compound, symmetry, method, remark, result
Sc3Au5, P-62m, r2SCAN, -, ΔHf -0.78 eV atom⁻¹
Cs3AcBi2O6, P-3m1, r2SCAN+rVV10, -, theoretical minimum direct band gap with spin-orbit coupling 3.21 eV
Na2Tl2CoF6, C2/m, r2SCAN+U, -, convex hull distance ΔE_hull 51 meV per atom; mass per unit volume 5.84 g/cm³; heat of formation with spin-orbit effects included -2.343 eV atom⁻¹
VCrRuGe, F-43m, r2SCAN, -, imaginary part of the dielectric constant due to interband transitions at 0.5 eV 20; imaginary part of the dielectric constant due to interband transitions at 0.75 eV 22; imaginary part of the dielectric constant due to interband transitions at 1 eV 21; imaginary part of the dielectric constant due to interband transitions at 1.25 eV 23; imaginary part of the dielectric constant due to interband transitions at 1.5 eV 15; imaginary part of the dielectric constant due to interband transitions at 2 eV 25
CoSe5, P2/m, r2SCAN, -, stiffness coefficient c11 85.6 GPa; stiffness coefficient c12 42.4 GPa; stiffness coefficient c13 15.7 GPa; stiffness coefficient c22 140 GPa; stiffness coefficient c23 29.8 GPa; stiffness coefficient c33 78.0 GPa
SrCaAu4In2, R-3m, r2SCAN, -, free-carrier plasma energy without interband screening 6.23 eV; minimum Drude plasma frequency over polarization directions 4.31 eV; lowest volume plasmon energy Ep 10.32 eV; −Re(ε)/Im(ε) at a wavelength of 633 nm 1.6; fraction of incident sunlight absorbed by an opaque specimen 28 %; light transmittance τv of a 10 nm layer 49 %
CsGeVI6, C2, r2SCAN+U+rVV10, -, depth of the other spin channel's band edge below the valence band maximum 0.23 eV; energy separation between the spin-up and spin-down conduction band minima 1.62 eV
Sr2ZnSbS5, Cmc21, r2SCAN, -, EFG tensor eigenvalue Vzz for Zn 7.70 ×10²¹ V/m²; electric field gradient asymmetry η at the zinc nucleus 0.41; magnitude of the Zn quadrupole coupling constant 22.7 MHz; highest nuclear quadrupole resonance frequency of zinc 6.61 MHz; EFG tensor eigenvalue Vzz for Sb -7.29 ×10²¹ V/m²; electric field gradient asymmetry η at the antimony nucleus 0.03
LaTaGe3, P63/mmc, r2SCAN, "metallic, and in good metals electrons carry most of the heat", B/G 1.62; longitudinal speed of sound 4.85 km s⁻¹; transverse elastic wave velocity vt 2.82 km s⁻¹; Debye velocity 3.13 km s⁻¹; Debye temperature θD 340 K; minimum phonon thermal conductivity 0.78 W m⁻¹ K⁻¹
CuAlTiS4, Imma, r2SCAN, -, shear modulus of elasticity 43.8 GPa; Young's modulus 114 GPa; Poisson coefficient 0.30; mass per unit volume 3.58 g/cm³; hydrostatic bulk modulus 97.3 GPa; universal anisotropy 0.47
Ca3Pd2Ag4, C2/m, r2SCAN, -, Ag–Ag nearest-neighbor distance 2.67 Å; first-neighbor distance r(Pd–Ag) 2.75 Å; first-neighbor distance r(Ca–Pd) 2.94 Å; first-neighbor distance r(Ca–Ag) 3.03 Å
MgAg4Ga2, Fddd, r2SCAN, -, intensity reflection coefficient at 450 nm 73 %; intensity reflection coefficient at 550 nm 75 %; intensity reflection coefficient at 633 nm 73 %; intensity reflection coefficient at 650 nm 73 %